AlCo3Fe4 [Im-3m, #229]
functional: r2SCAN
largest site-resolved magnetic moment: 2.94 μB
spontaneous magnetization: 2.09 T
abs((N_↑ − N_↓)/(N_↑ + N_↓)) at E_F: 71 %
energy advantage of parallel spin alignment over the best alternative arrangement: 158 meV per magnetic atom